Calculated properties

r2SCAN+rVV10 run on Na(100)/CaO(100) interface (remark: this method failed a lab check: work of separation) finished: work of separation = 0.310 J/m²
r2SCAN+rVV10 run on Ir(001) on SrSnO3(001) (orthorhombic perovskite structure) finished: spacing = 1.49 Å
r2SCAN+rVV10 with HSE06 band edges run on hexagonal CdS(10-10) contacted by ErSb(100) (remark: this method failed a lab check: a barrier's change between two metals on one substrate; 4f levels left out) finished: electron barrier = 0.257 eV, hole barrier = 1.93 eV
r2SCAN+rVV10 with HSE06 band edges run on MgO(100) contacted by Ru(10-11), lattice match 2 (remark: this method failed a lab check: a barrier's change between two metals on one substrate) finished: electron barrier = 3.47 eV, hole barrier = 3.22 eV
r2SCAN+rVV10 run on Fm-3m KF(100) on R-3m RbNdS2(10-14) finished: work of separation = 0.376 J/m², shortest distance across = 2.44 Å, interface dipole = -1.59 eV
r2SCAN+rVV10 with HSE06 band edges run on V(110) on Hf-ended SrHfO3(010) (orthorhombic perovskite structure) finished: electron barrier = 1.58 eV
r2SCAN+rVV10 run on Fe(110)/BeTe(110) interface finished: shortest distance across = 2.32 Å, interface dipole = 0.847 eV
r2SCAN+rVV10 run on Im-3m W(110) on Pm-3m NiAl(110) finished: work of separation = 4.62 J/m², shortest distance across = 2.57 Å, contact potential = -0.153 eV